compound, symmetry, theory, volume [Å³/atom]
AlGaO3, "Pna2_1, orthorhombic", PBEsol, 10
Cl6Li2Pb, "C2/m, monoclinic", r²SCAN+rVV10, 23